{"formula": "Ta2NbC3", "sg": "#71", "case": "(010) facet", "xc": "r2SCAN", "work function [eV]": 3.59}